{"compound": "Ca4LaY3Ir4Zn4", "space_group": "C2", "method": "PBEsol", "ΔH_f [eV atom⁻¹]": -0.4}
{"compound": "Pd5Al3", "space_group": "P6_3/mcm", "system": "V_Al×, 32-atom supercell", "method": "r2SCAN", "average outward displacement of the defect's nearest neighbors [angstrom]": -0.003, "maximum atomic displacement in the host lattice [angstrom]": 0.190}
{"compound": "chalcopyrite MgSiP2", "space_group": "I-42d", "system": "Ru substituting for Mg, 1 in 10", "method": "PBEsol", "net spin magnetic moment per cell [Bohr magnetons]": 1.999, "largest local spin magnetic moment μ_spin [Bohr magnetons]": 0.844}
{"compound": "SrRuFeGe2", "space_group": "I-4m2", "system": "V_Sr×, supercell size: 25 atoms, reference: pure elements", "method": "r2SCAN", "E_form [eV]": 3.3}
{"compound": "ScRuCo2C", "space_group": "P4/mmm", "method": "PBEsol", "volume per atom [A^3/atom]": 12}
{"compound": "Zr4C3O", "space_group": "Cmmm", "system": "V_C× (site 2 of 2), supercell size: 32 atoms, reference: pure elements", "method": "MACE-MPA-0 (machine-learned potential)", "E_form [eV]": 1.5}
{"compound": "K2NaFeF6", "space_group": "Fm-3m", "system": "neutral Na vacancy, 40-atom cell", "method": "optPBE-vdW", "remark": "doubtful", "calculated widest gap in the density of states around E_F [eV]": 1.030}
{"compound": "LaSnSe", "space_group": "P4/nmm", "method": "r2SCAN+SOC", "density of states within about 0.2 eV of the Fermi energy [states/eV per atom]": 0.429}
{"compound": "Nb2MoGa2", "space_group": "P4/mbm", "system": "(100) face, film thickness 6.7 Å", "method": "r2SCAN", "mean distance to the closest neighbouring atom [angstrom]": 2.601, "geometric slab thickness excluding atomic radii [angstrom]": 5.708, "minimum distance between any two atoms [angstrom]": 2.564}
{"compound": "Li2AcBS4", "space_group": "I-42m", "system": "(100) face, film thickness 6.3 Å", "method": "MS0", "remark": "doubtful: it includes the strain energy of another functional's geometry", "surface energy [J/m²]": 0.7}
{"compound": "NiAl12", "space_group": "Im-3", "method": "EAM (force field)", "lowest optical phonon frequency at Γ (imaginary shown as negative) [1/cm]": 120.3}
{"compound": "HfTa3C4", "space_group": "I4/mmm", "system": "Nb_Ta (site 1 of 2), substituted fraction x = 1/12", "method": "r2SCAN", "density of states within about 0.4 eV of the Fermi energy [states/eV per atom]": 0.277}